Simulation summary

bixbyite In₂O₃, Mo_In, charge +1, spin 1, on the In site with 6 O at a mean 2.19 Å, about C2 symmetry, nucleus: In with 6 O at 2.13 to 2.26 Å, 3.38 Å from the atom with the most spin, mean of 2 alike by r2SCAN on HSE06 geometries -> e²Qq/h of ¹¹⁵In 109 MHz, atomic spin population (Voronoi partitioning) 0.011 electrons